Computed values

monoclinic PtSbAs (space group P2_1/c, no. 14)
functional: r2SCAN
electrons per atom (filled shells, Pt 5d): 8.8
band centre from the Fermi level (filled shells, Pt 5d): -4.39 eV
electrons per atom (filled shells, Sb 5s): 1.7
band centre from the Fermi level (filled shells, Sb 5s): -9.80 eV
electrons per atom (filled shells, Sb 5p): 3.2
band centre from the Fermi level (filled shells, Sb 5p): -3.85 eV

tetragonal Zr2Pt9Cu (space group P4/mmm, no. 123)
functional: r2SCAN
electrons per atom (filled shells, Zr 4d): 2.9
band centre from the Fermi level (filled shells, Zr 4d): -3.74 eV
electrons per atom (filled shells, Pt 5d): 8.9
band centre from the Fermi level (filled shells, Pt 5d): -3.51 eV
electrons per atom (filled shells, Cu 3d): 9.8
band centre from the Fermi level (filled shells, Cu 3d): -1.97 eV

orthorhombic Ca2NiRhZn (space group Imm2, no. 44)
functional: r2SCAN
electrons per atom (filled shells, Ni 3d): 9.1
band centre from the Fermi level (filled shells, Ni 3d): -1.37 eV
electrons per atom (filled shells, Rh 4d): 8.9
band centre from the Fermi level (filled shells, Rh 4d): -2.02 eV
electrons per atom (filled shells, Zn 3d): 10
band centre from the Fermi level (filled shells, Zn 3d): -7.14 eV

rhombohedral Ce2YNi2Si2 (space group R-3m, no. 166)
functional: r2SCAN
electrons per atom (filled shells, Ce 5d): 2.6
band centre from the Fermi level (filled shells, Ce 5d): -2.29 eV
electrons per atom (filled shells, Ce 4f): 1.1
band centre from the Fermi level (filled shells, Ce 4f): -0.72 eV
electrons per atom (filled shells, Y 4d): 2.1
band centre from the Fermi level (filled shells, Y 4d): -2.51 eV

C14H14BrNO4 (space group P21)
functional: r2SCAN+rVV10
electrons per atom (filled shells, C 2p): 2.7
band centre from the valence band top (filled shells, C 2p): -5.11 eV
electrons per atom (filled shells, H 1s): 0.7
band centre from the valence band top (filled shells, H 1s): -5.49 eV
electrons per atom (filled shells, O 2p): 4.4
band centre from the valence band top (filled shells, O 2p): -4.25 eV

cubic MgRhPtGa (space group F-43m, no. 216)
functional: r2SCAN
electrons per atom (filled shells, Ga 4p): 2.5
band centre from the Fermi level (filled shells, Ga 4p): -4.52 eV

tetragonal RbAl(NH2)4 (space group P4/n, no. 85)
functional: r2SCAN+rVV10
electrons per atom (filled shells, Rb 4p): 6.0
band centre from the valence band top (filled shells, Rb 4p): -10.33 eV
electrons per atom (filled shells, Al 3p): 1.0
band centre from the valence band top (filled shells, Al 3p): -3.55 eV
electrons per atom (filled shells, N 2p): 4.5
band centre from the valence band top (filled shells, N 2p): -3.39 eV

monoclinic YSc2Zr3N6 (space group C2/m, no. 12)
functional: r2SCAN
electrons per atom (filled shells, N 2p): 4.2
band centre from the Fermi level (filled shells, N 2p): -4.60 eV

Ca2FeO4 (space group Pbam)
functional: r2SCAN+U
electrons per atom (filled shells, Fe 3d): 5.6
band centre from the Fermi level (filled shells, Fe 3d): -5.96 eV
electrons per atom (filled shells, O 2p): 5.2
band centre from the Fermi level (filled shells, O 2p): -2.57 eV

tetragonal CaV2Ru3 (space group P4/mmm, no. 123)
functional: r2SCAN
electrons per atom (filled shells, V 3d): 3.8
band centre from the Fermi level (filled shells, V 3d): -2.91 eV
electrons per atom (filled shells, Ru 4d): 7.4
band centre from the Fermi level (filled shells, Ru 4d): -2.89 eV

monoclinic TiV2C3 (space group C2/m, no. 12)
functional: r2SCAN
electrons per atom (filled shells, Ti 3d): 2.8
electrons per atom (filled shells, V 3d): 3.7
band centre from the Fermi level (filled shells, V 3d): -3.68 eV
electrons per atom (filled shells, C 2p): 3.3
band centre from the Fermi level (filled shells, C 2p): -4.22 eV

tetragonal CaCoRuAs2 (space group I-4m2, no. 119)
functional: r2SCAN
electrons per atom (filled shells, As 4p): 3.8
band centre from the Fermi level (filled shells, As 4p): -4.47 eV

La2ScGe2 (space group Immm)
functional: r2SCAN
electrons per atom (filled shells, Ge 4s): 1.4
band centre from the Fermi level (filled shells, Ge 4s): -8.22 eV
electrons per atom (filled shells, Ge 4p): 3.0
band centre from the Fermi level (filled shells, Ge 4p): -2.08 eV

triclinic C8H12BClN4Se2Zn (space group P-1, no. 2)
functional: r2SCAN+rVV10
electrons per atom (filled shells, Cl 3p): 5.7
band centre from the valence band top (filled shells, Cl 3p): -2.36 eV

rhombohedral Na4Ac3ScS8 (space group R-3m, no. 166)
functional: r2SCAN+rVV10
electrons per atom (filled shells, Sc 3d): 1.5
electrons per atom (filled shells, Ac 6d): 1.8
electrons per atom (filled shells, Ac 5f): 0.5
band centre from the valence band top (filled shells, Ac 5f): -1.94 eV
electrons per atom (filled shells, S 3p): 4.8
band centre from the valence band top (filled shells, S 3p): -1.16 eV

Cs3K2PuF9 (space group P-3m1)
functional: r2SCAN+U
electrons per atom (filled shells, Cs 5p): 5.9
band centre from the valence band top (filled shells, Cs 5p): -5.82 eV
electrons per atom (filled shells, K 3p): 6.0
band centre from the valence band top (filled shells, K 3p): -10.03 eV
electrons per atom (filled shells, Pu 6d): 1.2
band centre from the valence band top (filled shells, Pu 6d): -3.71 eV

tetragonal La2CuAgAs2O2 (space group P-4m2, no. 115)
functional: r2SCAN
electrons per atom (filled shells, Ag 4d): 9.7
band centre from the Fermi level (filled shells, Ag 4d): -5.11 eV
electrons per atom (filled shells, As 4s): 1.7
band centre from the Fermi level (filled shells, As 4s): -10.85 eV
electrons per atom (filled shells, As 4p): 4.0
band centre from the Fermi level (filled shells, As 4p): -2.56 eV

PuTcB4 (space group Pbam)
functional: r2SCAN
electrons per atom (filled shells, B 2p): 2.3
band centre from the Fermi level (filled shells, B 2p): -4.37 eV

MgMn5O9F (space group P1)
functional: r2SCAN+U
electrons per atom (filled shells, Mn 3d): 4.9
band centre from the valence band top (filled shells, Mn 3d): -3.78 eV
electrons per atom (filled shells, O 2p): 5.0
band centre from the valence band top (filled shells, O 2p): -3.30 eV
electrons per atom (filled shells, F 2p): 5.7
band centre from the valence band top (filled shells, F 2p): -4.46 eV

tetragonal K2MgCl4 (space group I4/mmm, no. 139)
functional: r2SCAN+rVV10
electrons per atom (filled shells, K 3p): 6.0
band centre from the valence band top (filled shells, K 3p): -11.37 eV
electrons per atom (filled shells, Cl 3p): 5.8
band centre from the valence band top (filled shells, Cl 3p): -1.20 eV

tetragonal Y4Ga2C (space group I4/mmm, no. 139)
functional: r2SCAN
electrons per atom (filled shells, Y 4d): 1.9
electrons per atom (filled shells, Ga 4s): 1.2
band centre from the Fermi level (filled shells, Ga 4s): -6.31 eV
electrons per atom (filled shells, Ga 4p): 2.5
band centre from the Fermi level (filled shells, Ga 4p): -1.60 eV
electrons per atom (filled shells, C 2p): 3.3

orthorhombic Ag4ZnGa3 (space group Immm, no. 71)
functional: r2SCAN
electrons per atom (filled shells, Ag 4d): 9.8
band centre from the Fermi level (filled shells, Ag 4d): -5.36 eV
electrons per atom (filled shells, Zn 3d): 10
band centre from the Fermi level (filled shells, Zn 3d): -7.78 eV
electrons per atom (filled shells, Ga 4s): 1.3
band centre from the Fermi level (filled shells, Ga 4s): -6.15 eV

triclinic RbBaFe2Br8 (space group P-1, no. 2)
functional: r2SCAN+U+rVV10
electrons per atom (filled shells, Rb 4p): 6.0
band centre from the Fermi level (filled shells, Rb 4p): -10.47 eV
electrons per atom (filled shells, Ba 5p): 6.0
band centre from the Fermi level (filled shells, Ba 5p): -12.81 eV
electrons per atom (filled shells, Fe 3d): 6.1
band centre from the Fermi level (filled shells, Fe 3d): -5.32 eV

cubic Cs2PaNpSe6 (space group Fm-3m, no. 225)
functional: r2SCAN+rVV10
electrons per atom (filled shells, Np 5f): 4.0
band centre from the Fermi level (filled shells, Np 5f): -0.98 eV
electrons per atom (filled shells, Se 4p): 4.4
band centre from the Fermi level (filled shells, Se 4p): -1.77 eV

trigonal Cs3Ag2BiBr8 (space group P-3m1, no. 164)
functional: r2SCAN+rVV10
electrons per atom (filled shells, Cs 5p): 6.0
band centre from the valence band top (filled shells, Cs 5p): -7.41 eV
electrons per atom (filled shells, Ag 4d): 9.9
band centre from the valence band top (filled shells, Ag 4d): -2.28 eV
electrons per atom (filled shells, Bi 6s): 2.0
band centre from the valence band top (filled shells, Bi 6s): -10.02 eV

monoclinic Cs2Np2ZrSe6 (space group C2/m, no. 12)
functional: r2SCAN+rVV10
electrons per atom (filled shells, Se 4p): 4.7
band centre from the valence band top (filled shells, Se 4p): -3.04 eV

rhombohedral CaSnO3 (space group R-3, no. 148)
functional: r2SCAN
electrons per atom (filled shells, Sn 5s): 0.7
band centre from the valence band top (filled shells, Sn 5s): -5.49 eV
electrons per atom (filled shells, Sn 5p): 0.9
band centre from the valence band top (filled shells, Sn 5p): -2.96 eV
electrons per atom (filled shells, O 2p): 5.2
band centre from the valence band top (filled shells, O 2p): -1.43 eV

tetragonal NdNi2As2 (space group I4/mmm, no. 139)
functional: r2SCAN
electrons per atom (filled shells, As 4p): 3.7
band centre from the Fermi level (filled shells, As 4p): -4.65 eV

orthorhombic PmMnO3 (space group Pnma, no. 62)
functional: r2SCAN+U
electrons per atom (filled shells, Pm 5d): 1.2
band centre from the valence band top (filled shells, Pm 5d): -4.22 eV
electrons per atom (filled shells, Mn 3d): 4.9
band centre from the valence band top (filled shells, Mn 3d): -4.22 eV
electrons per atom (filled shells, O 2p): 5.0
band centre from the valence band top (filled shells, O 2p): -3.72 eV

Mg2MnO3 (space group Immm)
functional: r2SCAN+U
electrons per atom (filled shells, Mn 3d): 5.2
band centre from the valence band top (filled shells, Mn 3d): -2.60 eV
electrons per atom (filled shells, O 2p): 5.4
band centre from the valence band top (filled shells, O 2p): -3.83 eV

tetragonal ordered TiRhCuIn0.5Al0.5 (space group P-4m2, no. 115)
functional: r2SCAN
electrons per atom (filled shells, In 5s): 1.2
band centre from the Fermi level (filled shells, In 5s): -6.69 eV
electrons per atom (filled shells, In 5p): 2.7
band centre from the Fermi level (filled shells, In 5p): -3.24 eV
electrons per atom (filled shells, Al 3p): 2.6
band centre from the Fermi level (filled shells, Al 3p): -3.42 eV

monoclinic Y2RhSn2 (space group C2/m, no. 12)
functional: r2SCAN
electrons per atom (filled shells, Y 4d): 2.0
band centre from the Fermi level (filled shells, Y 4d): -2.15 eV
electrons per atom (filled shells, Rh 4d): 8.4
band centre from the Fermi level (filled shells, Rh 4d): -2.40 eV
electrons per atom (filled shells, Sn 5s): 1.3
band centre from the Fermi level (filled shells, Sn 5s): -7.83 eV